Computed values

Calculations on the (001) surface of ZnMoO4 (P2/c) (4.9 Å film) with HSEsol yield a calculated minimum direct band gap of 4.869 eV. In the lab, bulk ZnMoO4 (wolframite, P2/c) shows a band gap of 3.22 eV.
With HSEsol, we obtain for a film, in (110) orientation, of AgBr (thickness ≈ 14 Å, Cs substituted for the outermost Ag) a work function of 7.13 eV.
Calculations on the V3SiC (001) surface (Pnma) (5.6 Å thin film) with PBEsol yield a work function of 4.24 eV.
With PBEsol, we obtain for YNi2Ga (R-3m) a volume per atom of 16.1 Å³/atom.
With r2SCAN, we obtain for Sr4Ir2CoPt (Pm) a net magnetization of 0.25 μ_B/atom.
With HSE06, we obtain for Mo substituting for V (site 1 of 2) in HfTi5V2N4 (Pm) (25% Mo) a density of electronic states g(E) within roughly 0.4 eV on either side of the Fermi level of 0.354 states/eV per atom.
With r2SCAN+SOC, we obtain for S substituting for N (S_N) in Ti5Ge3N (P63/mcm) (1 out of 4) (remark: doubtful: the average over energy may be far from the value at the Fermi level itself, and can even change the other way) a density of electronic states g(E) within roughly 0.4 eV on either side of the Fermi level of 0.552 states/eV per atom.
With PBEsol, we obtain for Y2RhSn (P21/m) a formation energy per atom of -0.81 eV/atom.
With r2SCAN, we obtain for the Bi3SbS6 (110) surface (Cmc21) (8.5 Å thin film) an ionization potential (IP) of 5.39 eV.
Calculations on Zr3Ni4Si2 (P-62m) with PET-OMat-S (machine-learned potential) yield a Voigt–Reuss–Hill shear modulus of 76.54 GPa, a modulus of elasticity (Hill average) of 197.7 GPa, a C11 of 239.3 GPa, a C12 of 95.41 GPa, a C13 of 130.6 GPa and a C33 of 236.3 GPa.
With PBEsol, we obtain for ordered LaIn0.5Ga0.5 (Fm-3m) a K_0 of 56 GPa.
Calculations on the RbCeSe2 (11-20) surface (R-3m) (4.3 Å thin film) with r2SCAN+SOC yield an ionization potential (IP) of 3.45 eV.
Calculations on vanadium substituting for Mo in TaWMoP3 (P-6m2) (1 out of 6) with r2SCAN+rVV10 yield a density of electronic states g(E) within roughly 0.4 eV on either side of the Fermi level of 0.408 states/eV per atom.
Calculations on Co2B (I4/mcm) with MACE-MPA-0 (machine-learned potential) yield a formation energy per atom of -0.26 eV/atom.
Calculations on the (010) surface of Cu2ZnSiS3Te (Cm) (7.5 Å film) with PBEsol yield an ionization potential (IP) of 5.48 eV.
With PBEsol, we obtain for Te substituting for P (Te_P) (site 2 of 3) in In7P3As3Sb (Imm2) (1 out of 6) a calculated energy separation between the highest filled and lowest empty states of 0.000 eV.
Calculations on ordered Mg0.4Cd0.6S0.6Se0.4 (Cm) with DD-r2SCANH yield a calculated largest energy gap near the Fermi level of 2.388 eV and a calculated energy separation between the highest filled and lowest empty states of 2.388 eV.
With PET-OMat-S (machine-learned potential), we obtain for ScCo4Sn2Ge4 (I-42m) a volume per atom of 16.3 Å³/atom.
Calculations on Y substituting for Bi (Y_Bi) (next to 3 Cl and 3 Se) in Bi2SSeCl2 (P3m1) (1 out of 8) with r2SCAN+D3(BJ) yield a substitutional energy of -5.04 eV.
With r2SCAN, we obtain for a neutral Sc-on-Mg antisite in Mg2ScAu4Al (R-3m) (32-atom cell) a density of electronic states g(E) within roughly 0.4 eV on either side of the Fermi level of 0.357 states/eV per atom.
Calculations on In3Al3P4Sb2 (P1) with PBEsol yield a calculated energy separation between the highest filled and lowest empty states of 0.028 eV.
Calculations on the ordered Cd0.2Hg0.6Zn0.2Te (11-20) surface (R3m) (6.8 Å thin film) with r2SCAN yield a calculated energy gap of 1.32 eV.
With HSE06, we obtain for the (11-20) surface of RbGaPH (P3m1) (7.9 Å film) a slab thickness between the outermost nuclei of 7.860 Å and a smallest interatomic separation of 1.607 Å.
With r2SCAN+D3(BJ), we obtain for an ultrathin sheet of GaAlSe3 (C2/m) (thickness 1 layer) a formation energy per atom of -0.70 eV/atom.
Calculations on CsRb2MgBr5 (Immm) with PBEsol (remark: doubtful) yield an orientationally averaged effective hole mass (harmonic average) of 1.954 m_0.
With PET-OMat-S (machine-learned potential), we obtain for a neutral Ga-on-Ti antisite defect (Ga_Ti) in TiPt2Ga (Pmmn) (32-atom simulation cell, with respect to the elemental phases) a defect formation energy of 1.70 eV.
With HSE06, we obtain for the TiNb (110) surface (Pm-3m) (13.7 Å thin film) (remark: doubtful: it includes the strain energy of another functional's geometry) a surface energy per unit area of 1.90 J/m2.
With LDA, we obtain for the MnCoNi2 (100) surface (I4/mmm) (5.2 Å thin film) a calculated energy gap of 0.00 eV.
With r2SCAN, we obtain for a neutral vacant Cr site (Vac_Cr) in Cr4GeSe8 (F-43m) (26-atom simulation cell, with respect to the elemental phases) a defect formation energy of 3.24 eV.
With optB88-vdW, we obtain for a neutral Ti-on-Ta antisite defect (Ti_Ta) in TiTa2NbC4 (P4/mmm) (cell size N_atoms = 32) a density of electronic states g(E) within roughly 0.4 eV on either side of the Fermi level of 0.324 states/eV per atom.
Calculations on ordered InP0.125As0.75Sb0.125 (Pmm2) with r2SCAN yield an a-axis lattice constant of 8.688 Å, a b-axis length of 8.693 Å and a lattice constant c of 6.123 Å.
Calculations on the (11-20) surface of In2CoNiSb2 (R3m) (8.7 Å film) with PBEsol yield a calculated energy gap of 0.00 eV.